{"formula": "(110) RhNiCuGa surface", "sg": "F-43m", "case": "10.2 Å slab", "xc": "r2SCAN", "surface energy γ [J/m2]": 1.89}
{"formula": "TiRh", "sg": "Cmcm", "xc": "r2SCAN", "cell length a [Å]": 3.024, "unit-cell edge length b [Å]": 18.70, "cell parameter along the c axis [Å]": 4.264, "crystal density [g/cm^3]": 8.305, "mean nearest-neighbor separation [Å]": 2.543, "separation of the closest pair of atoms [Å]": 2.510, "experiment": "TiRh (phase not stated): density 8.31 g/cm³"}
{"formula": "(110) CrZn4 surface", "sg": "I4/m", "case": "12.6 Å slab", "xc": "PBEsol", "magnetic moment per atom [Bohr magnetons per atom]": 0.67}
{"formula": "Mg4FeRh5", "sg": "P4/mmm", "case": "(101) surface, 12.0 Å film", "xc": "r2SCAN", "electron work function [eV]": 3.73}
{"formula": "Cu3BiS4", "sg": "Pmn21", "case": "Sb replacing Bi, substitution level 1/4", "xc": "r2SCAN", "energy of substitution [eV]": -0.06}
{"formula": "Ti5Si3 (pentatitanium trisilicide)", "sg": "P63/mcm", "case": "vanadium replacing Ti (8-fold site), substitution level 1/30", "xc": "PBEsol", "energy of substitution [eV]": 0.09}
{"formula": "BaAu2SnSb", "sg": "I-4m2", "case": "(100) surface, 4.7 Å film", "xc": "r2SCAN", "mean nearest-neighbor separation [Å]": 2.860, "height difference between the highest and lowest nuclei in the film [Å]": 2.659, "separation of the closest pair of atoms [Å]": 2.728}
{"formula": "TiNi5", "sg": "F-43m", "xc": "HSE06", "atomic volume [A^3/atom]": 11.4}
{"formula": "Ti3Ru4Al", "case": "(100) film, about 9 Å thick ({110} on the underlying cubic axes)", "xc": "LDA", "electron work function [eV]": 4.51}
{"formula": "TaPt", "sg": "P4/mmm", "xc": "r²SCAN+SOC", "atomic volume [A^3/atom]": 16.1}
{"formula": "La2Ni4P3", "sg": "I-4m2", "case": "neutral P vacancy (6-fold site), 36-atom supercell", "xc": "r²SCAN+SOC", "density of states N(E) averaged over approximately EF ± 0.4 eV [states/eV per atom]": 0.465}
{"formula": "AuF2 (gold difluoride)", "sg": "Cmce", "xc": "rVV10", "density of states N(E) averaged over approximately EF ± 0.4 eV [states/eV per atom]": 0.461, "arithmetic mean of the Voigt and Reuss shear moduli [GPa]": 10.69, "E_VRH [GPa]": 29.65, "Poisson's ratio (Voigt–Reuss–Hill average)": 0.387}